DFT results

Formula, Theory, Favored charge state with the Fermi energy at the gap centre [e]
an adatom of S on free-standing monolayer 2H-WSe2, rev-vdW-DF2, 0.00
an adatom of Cr on free-standing monolayer 2H-WS2, r²SCAN+rVV10, 1